Calculated properties

According to DFT (PBEsol), the intermetallic CaMgAu4In2 (11-20) surface in No. 166 (film thickness 9.5 Å) has a specific surface energy of 0.8 J/m2. At the PET-OMat-S (machine-learned potential) level, the (110) surface of ScVFe2 in P4/mmm (10.3 Å film) shows a specific surface energy of 1.9 J/m2. At the vdW-DF-cx level, the intermetallic HfCu2 (110) surface in No. 139 (film thickness 11.5 Å) (remark: doubtful: it includes the strain energy of another functional's geometry) shows a specific surface energy of 1.9 J/m2. According to DFT (r2SCAN), the (010) surface of tantalum rhodium germanide TaRhGe in No. 62 (film thickness 5.7 Å) has a specific surface energy of 2.5 J/m2.